Simulation summary

DFT (r2SCAN) predicts that CdSiAsP in Cc has a mean electron mass of 0.37 electron masses.
r²SCAN+U gives Li2NiCo(PO4)2 in P21/m a mean electron mass of 30.00 electron masses.
r²SCAN+rVV10 predicts that C13H13BrF3NO5 in P-1 has a mean electron mass of 9.30 electron masses.
r²SCAN+U+rVV10 predicts that CsFeI4 in P21/c has a mean electron mass of 18.00 electron masses.
r²SCAN+rVV10 predicts that ZrP2S6 in Fdd2 has a mean electron mass of 3.10 electron masses.
r²SCAN+U gives triclinic V₂₅O₃₂ in #1 a mean electron mass of 15.00 electron masses.
r²SCAN+rVV10 predicts that rhombohedral Tb₇FeI₁₂ in #148 has a mean electron mass of 1.90 electron masses.
r²SCAN+rVV10 predicts that triclinic Ba₂Cr₄GeSe₁₀ in #2 has a mean electron mass of 2.10 electron masses.
r²SCAN+rVV10 predicts that triclinic C₈H₂₄La₂O₂₀P₄ in #2 has a mean electron mass of 9.50 electron masses.
r²SCAN+U gives tetragonal Mg₃₀CoNbO₃₂ in #123 a mean electron mass of 39.00 electron masses.
DFT (r2SCAN) predicts that KCdAsF6 in P312 has a mean electron mass of 4.10 electron masses.
DFT (r2SCAN) gives monoclinic Na₂Si₃P₃ in #12 a mean electron mass of 0.98 electron masses.
r²SCAN+U gives A-site-ordered perovskite PrCu₃Fe₄O₁₂ a mean electron mass of 15.00 electron masses.
r²SCAN+U gives BiNiO3 in P21/m a mean electron mass of 2.80 electron masses.
r²SCAN+rVV10 gives Cs3Pb2I2Br5 in I4/mmm a mean electron mass of 0.33 electron masses.
r²SCAN+rVV10 gives triclinic C₁₁H₉ClN₂O₂ in #2 a mean electron mass of 3.30 electron masses.